When a S-for-Cl substitution (3-fold site) in alpha-Y2NCl3 (1 out of 12) is calculated with RS-DDH, the calculated largest energy gap near the Fermi level is 2.859 eV, the calculated HOMO-LUMO gap is 2.300 eV, the net μ_spin per cell is 1 μB and the largest single-site spin moment (m_max) is 0.518 μB. We ran DFT-PBEsol on a Ta-for-Sn substitution in Ruddlesden–Popper Ba3Sn2O7 (1 out of 4) and found that its energy of substitution is -3.37 eV. When a neutral Te vacancy (site 2 of 2) in Ga8Te2Se3S3 [P1] (32-atom cell, from the pure elements) is calculated with MACE-MPA-0+D3(BJ) (machine-learned potential), the energy of formation is 1.53 eV. We ran HSE12s on Mo substituting for W in Sc2WRh9 [P4/mmm] (1 in 4) and found that its density of states N(E) averaged over approximately E_F ± 0.4 eV is 0.557 states/eV per atom. When a (1 1 0)-oriented surface of Fr2NaAsBr6 [Fm-3m] (slab thickness = 7.8 Å) is calculated with DFT-HSE06, the calculated minimum direct energy gap is 3.955 eV. When a (10-10)-oriented surface of MgSc2Hf [R-3m] (slab thickness = 4.6 Å) is calculated with DFT-HSE06, the calculated energy band gap is 0.00 eV. We ran EAM (force field) on Ti4Cu3 [P6/mmm] and found that its cell volume per atom is 15.0 A^3/atom. We ran DFT-r2SCAN on Fe5Al4Si [P4/mmm] (remark: doubtful: it relaxed to a cell whose proportions differ from the given one's by over 8%) and found that its magnetic moment per atom is 0.58 μ_B/atom. We ran DFT-PBEsol on a neutral O interstitial in Ni7Zn [Fm-3m] (32-atom cell) and found that its density of states N(E) averaged over approximately E_F ± 0.4 eV is 1.262 states/eV per atom, its spin polarisation near the Fermi level is -42.64 % and its largest single-site spin moment (m_max) is 0.569 μB. When ScCu2Al3 [P6/mmm] is calculated with DFT-HSE06, the calculated energy band gap is 0.00 eV. When Na6Np2O7N [Cm] (middle pair) is calculated with DFT-PBEsol, the shortest N–N distance is 3.304 Å. We ran DFT (LDA) on a neutral H interstitial in Na2NiPbO4 [P2/m] (32-atom cell) and found that its calculated HOMO-LUMO gap is 0.000 eV. We ran DFT-HSE06 on a (101)-oriented film of VMo4Si3 (approximately 11 Å thick, indexed in the ordered unit cell, with Nb on the outermost Mo sites) and found that its calculated energy band gap is 0.00 eV. We ran DFT (LDA) on a (10-11)-oriented surface of Au2AgSn4 [R-3m] (slab thickness = 11.6 Å) and found that its calculated energy band gap is 0.00 eV. When a Tl-for-Ge substitution in GeAs2Te4 [R-3m] (1 out of 4) is calculated with DFT-HSE06, the calculated largest energy gap near the Fermi level is 0.444 eV and the calculated HOMO-LUMO gap is 0.000 eV. When MgZn7SeTe7 [Pmm2] is calculated with DFT-r2SCAN, the bulk modulus B_0 is 50 GPa. When Mg2Co2Si [P4/mbm] is calculated with DFT (LDA), the calculated energy band gap is 0.00 eV. When RuZn4 [I4/m] is calculated with DFT-PBEsol, the bulk modulus B_0 is 139 GPa. We ran DFT-r2SCAN on a (1 1 0)-oriented surface of BaSr3Zn2 [P4mm] (slab thickness = 11.1 Å) and found that its surface energy σ is 0.47 J m⁻². We ran DFT-r2SCAN on a neutral Se monovacancy (site 4 of 4) in NaCr5Se8 [C2/m] (28-atom host supercell) and found that its mean outward NN displacement Δr around the defect is 0.151 Å. We ran r2SCAN+SOC on a Na-for-Zr substitution in HfZr2NbN4 [P4/mmm] (1 out of 8) (remark: doubtful) and found that its energy of substitution is 2.00 eV. When a (11-20)-oriented surface of MgPb2S2Se [P3m1] (slab thickness = 6.1 Å) is calculated with r2SCAN+rVV10, the EA is 3.81 eV. When ReFe [Pmma] is calculated with DFT-PBEsol, the cell volume per atom is 12.2 A^3/atom. When a (10-10)-oriented surface of TiCrAs [P-62m] (slab thickness = 17.0 Å) is calculated with PBEsol+DMFT, the largest local d moment surviving at long times in the paramagnet is 2.963 μB and the largest instantaneous d-electron local moment is 3.367 μB. We ran DFT-PBEsol on a (1 0 1)-oriented surface of Hf3RuCu2 [P4/mmm] (slab thickness = 9.1 Å) and found that its density of states N(E) averaged over approximately E_F ± 0.2 eV is 1.010 states/eV per atom. When an Au-for-Sn substitution in rutile tin(IV) oxide (1 out of 8) is calculated with DFT-HSE06 (remark: doubtful: the run may have ended in a false, metastable or unconverged electronic or spin state), the calculated largest energy gap near the Fermi level is 1.430 eV, the calculated HOMO-LUMO gap is 0.000 eV, the net μ_spin per cell is 0.000 μB and the largest single-site spin moment (m_max) is 0.000 μB. Experimentally, undoped SnO2 (P42/mnm) has a band gap of 3.5 eV (approximate). When NbRhAs2 [Pnma] is calculated with DFT-PBEsol, the calculated energy band gap is 0.00 eV. We ran HSEsol on a (1 1 0)-oriented surface of La8Zn [I4/mmm] (slab thickness = 7.5 Å) and found that its calculated energy band gap is 0.00 eV. We ran optB88-vdW on a Sb-for-S substitution (site 1 of 2) in a sheet of Zr3S5Te (1 out of 20) (remark: doubtful) and found that its E_vac − E_F is 5.90 eV. When TiPtNiZn [I-4m2] is calculated with r2SCAN+rVV10, the calculated energy band gap is 0.00 eV. We ran PBEsol+SOC on RbCsAu4As2 [F222] and found that its calculated energy band gap is 0.79 eV. We ran DFT-PBEsol on a (1 0 0)-oriented surface of CoNi2Al4 [C2/m] (slab thickness = 4.4 Å) (remark: doubtful: the k-mesh, or the interpolation on it, may be too coarse) and found that its E_vac − E_F is 4.27 eV.